When Pt₅B₂ [C2/c, No. 15] is calculated with r2SCAN+rVV10, the average volume per atom is 13.3 A^3/atom.

We ran r2SCAN+rVV10 on GeIr2O6 [C2/m] and found that its incompressibility is 272 GPa.

When Co₅Ba₅O₁₄ [P3̄m1, No. 164] is calculated with r²SCAN, the maximum magnetic moment on an individual atom is 2.78 Bohr magnetons, the magnetisation μ0M is 0.39 T and the min(E_non-FM) − EFM is 1 meV per magnetic atom.

When Ru₃Hf₅ [P4/mmm, No. 123] is calculated with r²SCAN, the average volume per atom is 18.0 A^3/atom.

We ran r²SCAN on IrFeZr (0 1 1) [Imma, No. 74] and found that its γ_surf is 2.44 J m-2.

When Fe4Pt [I4/m] is calculated with r²SCAN, the mass per unit volume is 11.02 g cm⁻³, the ΔE vs. competing phases is 5 meV atom⁻¹, the cohesive energy is 5.03 eV per atom and the N(EF) is 0.53 per eV per atom.

We ran r2SCAN+rVV10 on WNbS₄ [Pmmn, No. 59] and found that its average volume per atom is 18.9 A^3/atom.

We ran r2SCAN+rVV10 on Sn₃CaS₄ [Pm, No. 6] and found that its rigidity modulus is 21 GPa and its Young's modulus is 55 GPa.